First-principles data

amorphous Al2SiO5, interstitial C, mean over sites
functional: r2SCAN meta-GGA
remark: the same calculation in HSE06 failed its lab check; a learned potential made the glass
transition level above valence band (+2/+1): 2.26 eV
transition level above valence band (+1/0): 1.72 eV
transition level above valence band (0/-1): 2.97 eV
transition level above valence band (-1/-2): 3.67 eV
transition level above valence band (+2/0): 1.99 eV
transition level above valence band (0/-2): 3.32 eV

a-Hf16.67Si16.67O66.67 (at.%), substitutional Co on the Si site, mean over sites
functional: HSE06 hybrid DFT
remark: this method failed its lab check; a learned potential made the glass
transition level above valence band (+1/0): 0.71 eV
transition level below conduction band (+1/0): 5.23 eV
transition level above valence band (0/-1): 1.75 eV
transition level below conduction band (0/-1): 4.19 eV
transition level above valence band (-1/-2): 2.72 eV
transition level below conduction band (-1/-2): 3.22 eV

a-Ge33.33O66.67 (at.%), substitutional Ga on the Ge site, mean over sites
functional: r2SCAN meta-GGA
remark: the same calculation in HSE06 failed its lab check; a learned potential made the glass
transition level above valence band (0/-1): 0.89 eV

amorphous Ta2O5, interstitial N, mean over sites
functional: HSE06 hybrid DFT
remark: this method failed its lab check; a learned potential made the glass
transition level above valence band (0/-2): 3.22 eV
transition level below conduction band (0/-2): 1.66 eV
transition level above valence band (-1/-3): 2.89 eV
transition level below conduction band (-1/-3): 1.99 eV
transition level above valence band (0/-3): 2.96 eV
transition level below conduction band (0/-3): 1.93 eV